DFT results

compound, symmetry, case, experiment, functional, remark, result
orthorhombic Ba₃SrO₈, Immm, -, -, DFT (r2SCAN), -, theoretical density 5.438 g cm⁻³; avg. NN distance rNN 1.875 Å; unit-cell parameter a 5.304 Å; unit-cell edge length b 6.819 Å; c-axis lattice parameter 10.60 Å; mean interatomic distance between barium and its 10 nearest neighbouring atoms 2.754 Å
trigonal TiSnTe₄, P3m1, -, -, r²SCAN+D3(BJ), -, theoretical density 6.181 g cm⁻³; avg. NN distance rNN 2.856 Å; unit-cell parameter a 3.968 Å; c-axis lattice parameter 13.34 Å; Ti-site bond length averaged over the 6 nearest neighbours 2.803 Å
CsRbCdBe2O4, Cm, -, -, DFT (r2SCAN), -, theoretical density 5.344 g cm⁻³; avg. NN distance rNN 1.963 Å; unit-cell parameter a 12.86 Å; unit-cell edge length b 3.227 Å; c-axis lattice parameter 6.545 Å; interaxial angle β in the conventional cell 109.2 degrees
orthorhombic AgCd₂GaO₄, Pmn2₁, -, -, DFT (r2SCAN), -, theoretical density 6.493 g cm⁻³; avg. NN distance rNN 1.987 Å; unit-cell parameter a 7.274 Å; unit-cell edge length b 5.845 Å; c-axis lattice parameter 5.611 Å; O-site bond length averaged over the 4 nearest neighbours 2.153 Å
monoclinic FrRbSe₂S₂, C2/m, -, -, DFT-PBEsol, -, theoretical density 4.682 g cm⁻³; avg. NN distance rNN 2.643 Å; unit-cell parameter a 8.287 Å; unit-cell edge length b 4.464 Å; c-axis lattice parameter 10.27 Å; interaxial angle β in the conventional cell 97.89 degrees
cubic TiRuPtAl, F-43m, -, -, DFT (r2SCAN), -, theoretical density 10.69 g cm⁻³; avg. NN distance rNN 2.655 Å; unit-cell parameter a 6.132 Å; Pt-site bond length averaged over the 8 nearest neighbours 2.655 Å
monoclinic Al₂Si₂S₅O, Cm, -, -, hybrid DFT (HSE06), -, theoretical density 2.718 g cm⁻³; avg. NN distance rNN 2.018 Å; unit-cell parameter a 5.703 Å; unit-cell edge length b 9.993 Å; c-axis lattice parameter 6.174 Å; interaxial angle β in the conventional cell 95.82 degrees
trigonal Y₃LuO₆, P3m1, -, -, hybrid DFT (HSE06), -, theoretical density 6.720 g cm⁻³; avg. NN distance rNN 2.252 Å; unit-cell parameter a 3.628 Å; c-axis lattice parameter 11.65 Å; mean first-shell distance at the Y site 2.328 Å
TiRhCoZn, F-43m, at 20 GPa, -, DFT (r2SCAN), -, theoretical density 9.593 g cm⁻³; avg. NN distance rNN 2.491 Å; Ti-site bond length averaged over the 12 nearest neighbours 2.620 Å
Mg2ZrIn, P4/mmm, -, -, DFT (r2SCAN), -, theoretical density 4.764 g cm⁻³; avg. NN distance rNN 3.096 Å; unit-cell parameter a 3.249 Å; Mg-site bond length averaged over the 12 nearest neighbours 3.159 Å
orthorhombic V₂MoAl, Ama2, -, -, DFT (r2SCAN), -, theoretical density 6.594 g cm⁻³; avg. NN distance rNN 2.453 Å; unit-cell parameter a 4.870 Å; unit-cell edge length b 6.718 Å; c-axis lattice parameter 6.922 Å; V-site bond length averaged over the 14 nearest neighbours 2.811 Å
ScNiRh2B2, Cccm, -, -, DFT (r2SCAN), -, theoretical density 7.717 g cm⁻³; avg. NN distance rNN 2.276 Å; unit-cell parameter a 5.061 Å; unit-cell edge length b 9.104 Å; c-axis lattice parameter 6.185 Å; mean interatomic distance between rhodium and its 4 nearest neighbouring atoms 2.157 Å
rhombohedral MgSnN₂, R3m, -, -, DFT (r2SCAN), -, theoretical density 5.049 g cm⁻³; avg. NN distance rNN 2.045 Å; unit-cell parameter a 3.406 Å; c-axis lattice parameter 16.79 Å; mean first-shell distance at the Sn site 1.990 Å
cubic MgScAg₂, Fm-3m, -, -, DFT (r2SCAN), -, theoretical density 6.263 g cm⁻³; avg. NN distance rNN 2.906 Å; unit-cell parameter a 6.711 Å; Ag-site bond length averaged over the 8 nearest neighbours 2.906 Å
orthorhombic FeO, Cmcm, -, "FeO (wüstite, Fm-3m): density 5.7 g/cm³", DFT-PBEsol, -, theoretical density 5.540 g cm⁻³; avg. NN distance rNN 1.965 Å; unit-cell parameter a 3.444 Å; unit-cell edge length b 5.966 Å; c-axis lattice parameter 4.193 Å; Fe-site bond length averaged over the 4 nearest neighbours 2.026 Å
tetragonal Mg₂Rh₄ZnSi, P4/mmm, -, -, DFT (r2SCAN), -, theoretical density 8.509 g cm⁻³; avg. NN distance rNN 2.580 Å; unit-cell parameter a 4.230 Å; c-axis lattice parameter 6.039 Å; Zn-site bond length averaged over the 8 nearest neighbours 2.637 Å
Li2SiF6, P-31m, -, "Li2SiF6 (hexagonal, P321): density 2.8 g/cm³", DFT (r2SCAN), -, theoretical density 3.196 g cm⁻³; avg. NN distance rNN 1.770 Å; unit-cell parameter a 4.698 Å; c-axis lattice parameter 4.239 Å; Si-site bond length averaged over the 6 nearest neighbours 1.699 Å
monoclinic BeMg₃TeS₃, Cm, -, -, DFT (r2SCAN), -, theoretical density 2.782 g cm⁻³; avg. NN distance rNN 2.342 Å; unit-cell parameter a 13.58 Å; unit-cell edge length b 3.977 Å; c-axis lattice parameter 6.862 Å; interaxial angle β in the conventional cell 100.1 degrees
tetragonal RbNaMg₂As₂, P4mm, -, -, DFT (r2SCAN), -, theoretical density 3.147 g cm⁻³; avg. NN distance rNN 2.920 Å; unit-cell parameter a 4.476 Å; c-axis lattice parameter 8.085 Å; Rb-site bond length averaged over the 13 nearest neighbours 3.778 Å
hexagonal Hf₄AlC₂Se, P-6m2, -, -, DFT (r2SCAN), -, theoretical density 10.80 g cm⁻³; avg. NN distance rNN 2.429 Å; unit-cell parameter a 3.350 Å; c-axis lattice parameter 13.35 Å; Al-site bond length averaged over the 6 nearest neighbours 3.004 Å
Ta3NbPt, Cm, -, -, DFT (r2SCAN), -, theoretical density 15.88 g cm⁻³; avg. NN distance rNN 2.812 Å; unit-cell parameter a 10.10 Å; unit-cell edge length b 3.406 Å; c-axis lattice parameter 7.111 Å; interaxial angle β in the conventional cell 134.7 degrees
MnFe2Pd3, P4/mmm, -, -, DFT-PBEsol, not the ground state, theoretical density 9.941 g cm⁻³; avg. NN distance rNN 2.646 Å; unit-cell parameter a 2.719 Å; c-axis lattice parameter 10.98 Å; mean first-shell distance at the Pd site 2.783 Å
NaMgHgSb, F-43m, -, -, DFT (r2SCAN), -, theoretical density 6.408 g cm⁻³; avg. NN distance rNN 3.145 Å; unit-cell parameter a 7.263 Å; Mg-site bond length averaged over the 8 nearest neighbours 3.145 Å
cubic Sc₆TaVO₂, Fm-3m, -, -, DFT (r2SCAN), -, theoretical density 5.106 g cm⁻³; avg. NN distance rNN 2.397 Å; unit-cell parameter a 8.855 Å; V-site bond length averaged over the 12 nearest neighbours 3.131 Å